HSE12+SOC run on PbY2Te4 (C2/m, #12), (001) surface, 13.6 Å thick film (remark: doubtful: it includes the strain energy of another functional's geometry) finished: surface energy = 0.68 J/m²
PET-MAD-S 1.6 (machine-learned potential) run on Ru2V5 (C2/m, #12), (100) surface, 4.6 Å thick film finished: surface energy = 3.27 J/m²
DFT-HSE06 run on Al5Co2Rh2Ru (Cm, #8), (010) surface, 6.2 Å thick film (remark: doubtful: it includes the strain energy of another functional's geometry) finished: surface energy = 2.47 J/m²
DFT-r2SCAN run on AgY3Mg2 (P4/mmm, #123), (110) surface, 5.2 Å thick film finished: surface energy = 1.05 J/m²
DFT-r2SCAN run on GaBa2AsP (Pmmn, #59), (100) surface, 4.3 Å thick film finished: surface energy = 0.52 J/m²
DFT-r2SCAN run on BaSrGe3 (Cmcm), (001) surface, 6.3 Å film finished: surface energy = 0.58 J/m²
MS1 run on ordered ScIn0.8Ga0.2 (P4/mmm, #123), (101) surface, 9.4 Å thick film (remark: doubtful: it includes the strain energy of another functional's geometry) finished: surface energy = 1.36 J/m²
DFT-HSE06 run on W5Ag (Cmmm), (010) surface, 13.9 Å film (remark: doubtful: it includes the strain energy of another functional's geometry) finished: surface energy = 4.64 J/m²
DFT (LDA) run on Mg4IrPtIn2 (P-6m2), (11-20) surface, 11.5 Å film (remark: doubtful: it includes the strain energy of another functional's geometry) finished: surface energy = 1.33 J/m²
DFT-r2SCAN run on Al4Fe5Si (P4/mmm, #123), (110) surface, 6.0 Å thick film finished: surface energy = 1.94 J/m²
SevenNet-l3i5 (machine-learned potential) run on Ti2PbO5 (Pmmn, #59), (100) surface, 3.7 Å thick film finished: surface energy = 0.45 J/m²
DFT-HSE06 run on MoTi4N4 (I4/m, #87), (001) surface, 8.4 Å thick film (remark: doubtful: it includes the strain energy of another functional's geometry) finished: surface energy = 1.77 J/m²
DFT-PBEsol run on Hf2Pd3Ag (P4mm), (110) surface, 7.3 Å film finished: surface energy = 1.69 J/m²
SevenNet-l3i5 (machine-learned potential) run on wurtzite MnTe, (11-20) surface, 6.6 Å thick film (remark: not the ground state) finished: surface energy = 0.25 J/m²
PET-OMAD-S (machine-learned potential) run on Ga3AlSeTe5 (Cm), (010) surface, 4.1 Å film finished: surface energy = 0.26 J/m²
DFT-HSE06 run on D019 Ir3W, (10-11) surface, 12.9 Å thick film (remark: doubtful: it includes the strain energy of another functional's geometry) finished: surface energy = 3.65 J/m²